amorphous InGaZnO_x (In/Ga/Zn molar ratio 4/2/3), Ga atom (bonded to 5 O; 3.54 Å from the defect) at an O vacancy holding one H (charge -1; as H on metal; the missing O was bonded to 1 In, 1 Ga and 1 Zn; nearest metals Ga at 1.8 Å, Zn at 2.5 Å, In at 2.6 Å, Zn at 3.0 Å and In at 3.5 Å); LAK on r²SCAN geometries (remark: such values missed their lab check; a learned potential made the glass; it may ionize in a larger cell; metals trap two of the electrons, and in HSE06 such forms are almost never as stable as charge +1); ⁷¹Ga quadrupolar coupling constant C_Q: 21.8 MHz
reactant complex of the gas-phase protolysis Rh(hfac)(CO)2 + (CH3)2NNH2 → Rh(CH3N(CH3)NH)(CO)2 + Hhfac, singlet; Hhfac: hexafluoroacetylacetone (enol), hfac: hexafluoroacetylacetonate; r²SCAN-D4//ωB97X-D3(BJ) (remark: not checked against measurements); ΔH(298 K) relative to separated reactants: -35.6 kJ/mol
θ-Al2O3 in No. 12, hafnium-hafnium pair (Hf_{Al}–Hf_{Al}), charge +1, spin 1/2, on the Al site with 6 O at a mean 1.93 Å and the Al site with 6 O at a mean 1.93 Å, about Cs symmetry, nucleus: Hf with 6 O at 2.02 to 2.15 Å, part of the defect and with the most spin, mean of 2 alike; HSE06 (remark: hardly checked against measurements for such a metal; the orbital term is left out, and may be large; the isotropic part lacks core polarization); ¹⁷⁷Hf Fermi contact hyperfine interaction: -40.9 MHz; dipolar ¹⁷⁷Hf hyperfine coupling constant T (A∥ = a_iso + 2T): -10.8 MHz
zinc-blende ZnS, antisite sulfur on the zinc sublattice, charge +2, Cs symmetry, local vibrational mode: the 2nd highest of 3 found about its light atoms, mainly a stretch of S-S; r²SCAN (remark: the structure may be metastable in r2SCAN; the ground state's spin is unsure; the defect has a further local mode, which wasn't calculated; less sure, as it changed much with one k-point); mode frequency (harmonic): 419 cm^-1; vibrational frequency in the harmonic approximation with the defect's sulfur-32 replaced by sulfur-34: 413 cm^-1; harmonic wavenumber (³⁴S in place of ³²S at an S 2.12 Å from the defect's S): 413 cm-1
free-OH-terminated a-SiO2 with 4.1 HCl/nm² adsorbed (rearranged structure), removal of one surface atom as H2O(g), lateral cell area of 1.45 nm²; HSE06//r²SCAN+rVV10 (remark: not checked against measurements; a rebuilt layer, which a real surface needn't reach; an upper bound; one patch of a glass that a learned potential made); removal energy at the easiest site found, with any ligands taken from the surface: 0.33 eV
oxygen vacancy near the a-SiO2/a-InGaZnO4 interface, in the amorphous SiO2, 5.6 Å away from interface 2; r²SCAN (remark: one site in one model; one charge is only metastable; the same calculation in HSE06 missed its lab check); (+2/+1) charge transition level above the VBM of amorphous InGaZnO4: 2.81 eV; (+1/0) charge transition level above the VBM of amorphous InGaZnO4: -0.08 eV
oxygen vacancy near the interface of (1-100)-oriented GaN with SiO2, 3.9 Å deep in the a-SiO2 layer measured from interface 1, bonded to 2 Si; r²SCAN (remark: one site in one model; one charge is only metastable; the same calculation in HSE06 missed its lab check); ε(+1/0) − E_VBM, GaN: -0.09 eV
aqueous [Ag(C10H12N2O8)(H2O)]³⁻, trigonal prismatic, singlet, ligand bound by 2 amine N and 3 carboxyl O; ligand, in any protonation state: ethylenediaminetetraacetate; ωB97M-V/SMD//B3LYP-D4 with 12 explicit outer waters; net IAO charge on the outer-sphere waters: -0.90 e
GaN (space group P6_3mc) doped with 6.1×10²⁰ cm⁻³ of Hf replacing 1.39% of the Ga atoms, without spin-orbit coupling, periodic arrangement of neutral dopant atoms, undoped bulk r2SCAN cell dimensions; TASK on r²SCAN geometries (remark: not checked against measurements); Fermi energy measured from the bottom of the conduction band for rigid filling of the undoped host bands with as many electrons: 0.943 eV; N(EF) of the undoped host with rigid bands filled to the same electron concentration: 1.3e+21 per eV per cm³
amorphous InGaZnO_x (In/Ga/Zn molar ratio 1/1/2), O atom (bonded to 2 In and 2 Zn; 3.63 Å from the defect) at an O vacancy holding one H (charge +1; as H on metal; the missing O was bonded to 1 Ga and 2 Zn; nearest metals Ga at 1.9 Å, Zn at 1.9 Å, Zn at 2.5 Å, Ga at 3.3 Å and Zn at 3.4 Å); LAK on r²SCAN geometries (remark: such values missed their lab check; a learned potential made the glass); ¹⁷O quadrupolar coupling constant C_Q: 3.16 MHz
monoclinic ZrO2, aluminum-silicon pair (Al_{Zr}–Si_{Zr}), charge 0, spin 1/2, about C1 symmetry, nucleus: Zr with 7 O at 2.04 to 2.36 Å, 2.16 Å from the atom with the most spin; PBEsol on HSE06 geometries (remark: a lower, rearranged state exists); quadrupole interaction constant eQV_zz/h for zirconium-91: 28.1 MHz; ∫(ρ↑ − ρ↓) dV over the atom's Voronoi cell: -0.003 electrons
ZB InP, sulfur-vacancy pair (S_{P}–v_{In}), charge 0, spin 1, about Cs symmetry, nucleus: In with 4 P at 2.54 to 2.56 Å, 2.55 Å from the atom with the most spin, mean of 2 alike; PBEsol on HSE06 geometries (remark: the ground state is unsure); ∫(ρ↑ − ρ↓) dV over the atom's Voronoi cell: 0.006 electrons
a-In-Ga-O (cation ratio In:Ga = 2:1), In atom (bonded to 6 O; 3.41 Å from the defect) at an O vacancy holding two H (charge 0; as two H on metals; the missing O was bonded to 2 In and 1 Ga; nearest metals Ga at 1.9 Å, In at 2.0 Å, In at 2.1 Å, In at 3.4 Å and In at 3.8 Å); r²SCAN (remark: such values missed their lab check, which had only other elements; a learned potential made the glass; the structure isn't a minimum in HSE06; includes a lasting rearrangement of the glass); ¹¹⁵In quadrupolar coupling constant C_Q: 322 MHz; asymmetry parameter η of the electric field gradient tensor: 0.82
amorphous In-Zn oxide (In:Zn = 1:2), O atom (bonded to 2 In and 2 Zn at 1.92 to 2.26 Å), defect-free, quenched sample 6; r²SCAN (remark: such values missed their lab check; a learned potential made the glass); ¹⁷O quadrupolar coupling constant C_Q: 2.31 MHz; asymmetry parameter η of the electric field gradient tensor: 0.69
bismuth at the [1-10] tilt Σ11 (332) symmetric coincidence-site-lattice grain boundary in FCC Cu, areal solute density 1/1.20 nm⁻²; RPBE (remark: the same calculation in r2SCAN missed its lab check); solute binding energy at the most stable site relative to a substitutional site in bulk Cu, negative if bound: -0.97 eV
4H-SiC in No. 186, magnesium-phosphorus pair (Mg_{Si}–P_{C}), 4H polytype, charge +1, spin 1, on the quasi-cubic site of C and the quasi-cubic site of Si, about Cs symmetry, nucleus: C with 4 Si at 1.87 to 1.90 Å, 2.85 Å from the atom with the most spin, mean of 2 alike; HSE06; smallest-magnitude principal value of the ¹³C hyperfine tensor: 2.77 MHz; intermediate-magnitude principal value of the ¹³C hyperfine tensor: 3.04 MHz; principal ¹³C hyperfine coupling constant of largest magnitude: 11.2 MHz; core polarisation term of the ¹³C isotropic HFCC: -3.00 MHz